Computed values

SiMe3(NMe2) adsorbed on bare TiC(100), undissociated, 0.82 molecules/nm² / r2SCAN+rVV10 / Q_Bader(adsorbate), net -0.07 e / work function change upon adsorption -0.77 eV
ferroelectric lithium niobate in R3c, #161, Mn_Li defect / r²SCAN (remark: this charge state isn't settled) / on-site magnetic moment of Mn in the -2 charge state, integrated over the PAW sphere 4.40 Bohr magnetons
BAs (space group F-43m) doped with C to 2.3×10²¹ cm⁻³ (6.25% substitution of As), periodic dopants in charge state q = 0, undoped lattice parameters from r2SCAN, w/o SOC / r²SCAN (remark: not checked against measurements) / EV − EF (undoped host with the same number of holes in jellium) 0.593 eV
amorphous In-Ga-Zn oxide (In:Ga:Zn = 5:1:3), In atom (bonded to 6 O; 3.87 Å from the defect) at interstitial H (charge -1; as H on metal; nearest metals In at 2.0 Å, In at 2.0 Å, Zn at 2.6 Å, Zn at 3.0 Å and Ga at 3.2 Å) / LAK on r2SCAN geometries (remark: such values missed their lab check, which had only other elements; a learned potential made the glass; usually not the lowest form at this charge) / ¹¹⁵In NQCC (C_Q) 103 MHz
gaseous Co(SiH3)(CO)3⁺, doublet, rearranged, cation of: tricarbonyl(silyl)cobalt / ωB97X-D3(BJ) / Co–Si distance 2.392 Å / shortest cobalt–carbon distance 1.852 Å
formation of IrH(CH2CHCH2)(CH3O)(CO)2 from Ir(CH2CHCH2)(CO)2 and CH3OH by gas-phase oxidative addition / PW6B95-D3(BJ)//ωB97X-D3(BJ) (remark: the same calculation in ωB97M-V missed its lab check on activation energies) / activation enthalpy at 298 K relative to the separated reactants on the singlet surface 141.5 kJ mol⁻¹
Si–N bond cleavage by HF at SiF2-NH in the SiF2NH(SiH2NH) ring (silicon nitride cluster model) in aqueous solution, 3 additional explicit H₂O, etchant at 1 mol L⁻¹, associative reaction path / ωB97M-V/SMD//B3LYP-D4 (remark: this method missed its lab check) / product complex (PC) electronic energy relative to infinitely separated reactants -209.0 kJ mol⁻¹
loss of one O atom from adsorbed MoO2F2 to the Mo(110) surface, leaving MoOF2* and O*, at an aluminum precoverage of 14.3 atoms per nm², slab cell with a surface area of 1.12 nm² / RPBE//rev-vdW-DF2 / transition-state energy relative to the gas-phase reactant -1.46 eV
(101)-oriented alpha-cristobalite SiO2 with a silanol number of 4.9 OH/nm2 (all single silanols), reaction O-InMe2* + H2Se → O-InMe(SeH)* + CH4 (co-reactant's ligand exchange; following O-H* + InMe3 → O-InMe2* + CH4; the grafted In is bonded to one O and one OH of the surface), A_cell = 1.63 nm² / transition-state theory on HSE06-D3(BJ)//r2SCAN+rVV10 with a ωB97M-V cluster correction (remark: r2SCAN+rVV10 missed its lab check on barriers) / log10 reaction rate (s⁻¹ per free site, from the gas, 1 Torr, 100 °C) -4.0 / log10 reaction rate (s⁻¹ per free site, from the gas, 1 Torr, 200 °C) -2.8 / log10 reaction rate (s⁻¹ per free site, from the gas, 1 Torr, 300 °C) -1.9 / log10 reaction rate (s⁻¹ per free site, from the gas, 1 Torr, 400 °C) -1.3 / common logarithm of the rate coefficient in s⁻¹ for reaction from the adsorbed state at T = 100 °C 0.2 / common logarithm of the rate coefficient in s⁻¹ for reaction from the adsorbed state at T = 200 °C 2.5
elementary step Si3H8* ⟶ SiH3SiH2* + SiH3* on NiSi2(111) (Si termination) precovered with 1.7 PF3/nm², slab cell with a surface area of 1.15 nm² / harmonic transition-state theory on RPBE//rev-vdW-DF2 (remark: only an estimate, as no saddle converged; the reactant is unbound in this method, so this means little) / lg(k_fwd/s⁻¹) at 200 °C 1.0 / lg(k_fwd/s⁻¹) at 300 °C 2.9 / lg(k_fwd/s⁻¹) at 400 °C 4.2
adsorbed V monomer on the clean (001) surface of beta-Mo2N / rev-vdW-DF2 (remark: the same calculation in r2SCAN+rVV10 missed its lab check on metal adatoms) / adsorption energy relative to the free atom (negative = bound) -4.207 eV
reaction Ir(acac)(CO)2* → Ir(CO)2* + acac* on Ir(211) precovered with 1.6 acac per nm², 1.82 nm² cell, acac: acetylacetonate / rev-vdW-DF2 (remark: this method missed its lab check on clean surfaces' barriers; the layer has a lower arrangement that the search missed; the barrier may be too high, as the path starts above the reactants' lowest state; the layer rearranges into a higher form than its reference, and a lower one may exist; the search may have missed a lower arrangement of the layer) / transition-state energy relative to the gas-phase reactant -3.09 eV / transition-state energy relative to that on the clean surface, both referenced to the gas phase 1.21 eV